- OsPdAs (#216): SOGGA E_form 0.14 eV atom⁻¹
- BaPb5Sr2Ta4O18 (P-6): PBEsol harmonic average of the effective mass of holes over crystal directions 1.117 mₑ, Voigt–Reuss–Hill shear modulus 27.36 GPa, VRH-averaged elastic modulus E 74.53 GPa, highest Γ-point phonon frequency of the simulation cell 796.0 cm⁻¹, excess enthalpy over a mechanical mixture of P63/m Ba3SrTa2O9 and P63/m Pb3SrTa2O9 -6.685 meV atom⁻¹, νH 0.362
- BeSe (beryllium selenide) (#129), -0.5% uniaxial strain along [100]: HSE06+D3 min. optical phonon freq. at Γ (imag. as negative) 136.9 cm⁻¹
- Au3Cu5 (#65): HISS+SOC calculated electronic band gap 0.00 eV